Simulation summary

In experiments on LiInTe2 (chalcopyrite, I-42d), the band gap is 1.46 eV. According to HSE06, lithium indium telluride (P-3m1, trigonal) has a calculated direct gap E_g,dir of 1.506 eV, a directionally averaged hole effective mass (harmonic mean) of 0.336 mₑ, a G_Hill of 13.91 GPa, a Young's modulus (Voigt–Reuss–Hill average) of 36.81 GPa, a C11 of 69.86 GPa and a C12 of 32.23 GPa.